DFT results

Compound & Space group & Method & Bulk modulus B [GPa] \\
\hline
In6Te2Se3S & P3m1 & r2SCAN+D3(BJ) & 26 \\
intermetallic Ag2AuAl & P4/mmm & SOGGA & 134 \\
NpGa2 & Fd-3m & PBEsol & 96 \\
intermetallic Mg2Pd2Ga & Immm & PET-OMat-S (machine-learned potential) & 81 \\